DFT results

Task: estimate the r2SCAN meta-GGA result for Mg migration by the vacancy mechanism in RuTi (Pm-3m) (on Ti's site, paired with a vacancy of Ti) (remark: this method missed its lab check; may not be converged with the cell's size; an upper bound).
Answer: activation energy of diffusion at a fixed vacancy concentration 2.88 eV

Task: estimate the optB86b-vdW on r2SCAN geometries result for beryllium diffusion via vacancies in cobalt disilicide (#225) (substitutional on the Si site, paired with V_Si) (remark: the same calculation in r2SCAN missed its lab check; an upper bound).
Answer: activation energy of diffusion at a fixed vacancy concentration 1.45 eV

Q: What does RPBE on r2SCAN geometries give for beryllium diffusion via vacancies in TiTaN<sub>2</sub> (#141) (ordered compound, not a random alloy, X_N–V_N pair (X = migrating atom)) (remark: the same calculation in r2SCAN missed its lab check)?
A: The activation energy of diffusion at a fixed vacancy concentration is 1.93 eV.

Q: What does optB86b-vdW on r2SCAN geometries give for tantalum diffusion via vacancies in divanadium nitride (#162) (on the V sublattice, in a pair with one V vacancy) (remark: the same calculation in r2SCAN missed its lab check)?
A: The activation energy of diffusion at a fixed vacancy concentration is 2.55 eV.